1. tetragonal LuAg$_4$ in I4/m: HSE06 near-Fermi-level density of states (DOS, window half-width ≈ 0.2 eV) 0.273 states/eV per atom, Voigt–Reuss–Hill shear modulus 31.58 GPa, Young's modulus (Voigt–Reuss–Hill average) 84.32 GPa, elastic stiffness coefficient c$_{11}$ 114.1 GPa, elastic stiffness coefficient c$_{12}$ 65.67 GPa, elastic stiffness coefficient c$_{13}$ 76.71 GPa